Within HSE06, AsLiMn in P4/nmm, no. 129 (remark: not the ground state) is found to have a calculated band-gap energy of 0.00 eV.